Computed values

[r²SCAN with HSE06's shift] silicon zirconium oxynitride glass (Zr/(Si+Zr) = 0.09, N/(N+O) = 0.07) (remark: a learned potential made the glass): theoretical Tauc gap = 5.89 eV, refractive index at 633 nm = 1.550
[r2SCAN] Si₀.₈₄Y₀.₁₆O₁.₉₂ glass (remark: a learned potential made the glass): static dielectric constant = 5.69
[r²SCAN+rVV10] amorphous Si50Al29K21 oxide (remark: a learned potential made the glass): density = 2.336 g/cm³, Young's modulus = 57.6 GPa, mean coordination of the cations = 4.72, mean bond length = 2.088 Å, formation energy = -2.99 eV/atom
[r²SCAN+rVV10] Sn₀.₄₅In₀.₂₉Zn₀.₁₈Ga₀.₀₈O₁.₆₄ glass (remark: a learned potential made the glass): density = 6.449 g/cm³, Young's modulus = 118 GPa, mean coordination of the cations = 5.47, mean bond length = 2.077 Å, formation energy = -1.75 eV/atom
[r²SCAN+rVV10] amorphous La38Ti33Zr29 oxide (remark: a learned potential made the glass): density = 5.324 g/cm³, Young's modulus = 99.9 GPa, mean coordination of the cations = 6.37, mean bond length = 2.238 Å, formation energy = -3.63 eV/atom
[r²SCAN with HSE06's shift] Ge₀.₁₈Sb₀.₁₉Te₀.₁₈Se₀.₄₅ glass (remark: a learned potential made the glass; this method failed a lab check: Tauc gap, between like materials): theoretical Tauc gap = 1.26 eV
[r2SCAN] hafnium aluminum oxynitride glass (Al/(Hf+Al) = 0.41, N/(N+O) = 0.19) (remark: a learned potential made the glass): static dielectric constant = 16.7
[r²SCAN with HSE06's shift] Ge₀.₁₁Si₀.₀₇As₀.₂₃Se₀.₅₉ glass (remark: a learned potential made the glass): refractive index at 1550 nm = 2.586